DFT results

Crystal & System & Functional & Remark & Shift in the top-electrode electron injection barrier, referenced to the stoichiometric interface [eV] \\
\hline
shorted thin-film capacitor of wurtzite-structured Al0.67Sc0.33N(0001) with Ti-terminated TiN(111) as top and bottom electrodes & 8 cation planes thick, ordered alloy with zigzag chains of the rarer cation, rock-salt TiN strained to fit the film, abrupt single-domain model, with Sc in place of all the outermost cations at its top interface, polarized toward the top interface & PBEsol on r2SCAN+rVV10 geometries & not checked against measurements; the electrode is strained by up to 5.6% & -0.34 \\